Simulation summary

With r²SCAN molecular dynamics, we obtain for the recoil ejection of CH3 from the surface of α-cristobalite SiO2(101) with 2.4 OSiMe3 and 2.4 OH per nm² (CH<sub>3</sub> launched as a whole with 5.055 eV along the outward normal, its C having 1 bond to surface Si and lying 1.00 Å below the outermost atom, 1.63 nm² surface cell, T = 0 K, single trajectory) a force on the CH<sub>3</sub> group directed back towards the surface at 108.26 fs of 0.01 eV/Å.